First-principles data

Q: What does PET-OMAD-S (machine-learned potential) give for AsBi3Rh4Ti4 (P-43m, #215)?
A: The cell volume per atom is 18.9 Å^3/atom.

Task: estimate the r²SCAN result for Al2In2Li4S5Se3 (P1, #1) (+1% biaxial strain in the (100) plane).
Answer: average electron effective mass 0.36 m_0

Q: What does r²SCAN give for Pb6S2SeTe3 (C2/m, #12)?
A: The cell volume per atom is 31.0 Å^3/atom.

Q: What does r²SCAN give for HfNiAl (P-62m) (-3.6% uniaxial strain along [1-100]) (remark: doubtful)?
A: The E(ε) − E(0) is 5.214 meV atom⁻¹.

Q: What does RPA@r2SCAN give for AsN3O2Si4 (P1, #1) (P1 order with 46% unlike pairs)?
A: The energy per atom referenced to the P1-ordered phase with 54% unlike pairs is 0.002 meV atom⁻¹.

Q: What does BEEF-vdW give for Ag4Au5Mn (P2/m, #10) (remark: not the ground state; doubtful: it includes the strain energy of another functional's geometry)?
A: The E_form is -0.03 eV atom⁻¹.

Task: estimate the GGA-PBEsol result for AgAl3CoHf3Pd (P-6, #174).
Answer: cell volume per atom 16.6 Å^3/atom

Task: estimate the BEEF-vdW result for Ag6AlCu3In2 (C2/m, #12) (remark: doubtful: it includes the strain energy of another functional's geometry).
Answer: E_form 0.08 eV atom⁻¹

Q: What does GGA-PBEsol give for Fe2SiZn (P4/mmm, #123) (+3% uniaxial strain along [001])?
A: The DOS near EF (about ±0.2 eV) is 0.951 states/eV per atom, the mean Fermi velocity ⟨vF⟩ is 2.718 10⁵ m/s, the spin polarization P close to the Fermi level is -64.57 %, the highest spin moment of any atom is 0.726 Bohr magnetons, the spin-orbit-induced magnetic anisotropy energy (positive for an easy axis) is 0.032 meV atom⁻¹ and the Ku is 0.466 MJ/m³.

Q: What does r²SCAN give for MoNb2O8 (C2/m, #12)?
A: The E_form is -2.60 eV atom⁻¹.

Q: What does r2SCAN+D3(BJ) give for Nb2S5Se3V2 (Pm, #6) (spins alternating (001) planes)?
A: The net magnetic moment μ is 0.01 μ_B/atom.

Q: What does HSE give for ordered Hf0.75Zr0.25O2 (Amm2, #38) (+3% biaxial strain in the (001) plane)?
A: The computed minimum vertical band gap is 5.571 eV.

Q: What does PBEsol+SOC give for ordered CdSe0.5Te0.5 (Pmn2_1, #31) (remark: doubtful: the gap is so narrow that the bands may be crossed or inverted)?
A: The computed E_gap is 0.09 eV.

Q: What does HISS give for Cu2Lu2PbS6Sr (Amm2, #38) (on the lattice of Lu2Cu2SrPbSe6)?
A: The computed minimum vertical band gap is 3.038 eV.

Task: estimate the HSE result for Ni2Sc7Te2 (Imm2, #44).
Answer: computed E_gap 0.00 eV

Task: estimate the TASK result for At2Cl2Cs2Ge (I4/mmm, #139).
Answer: average electron effective mass 0.34 m_0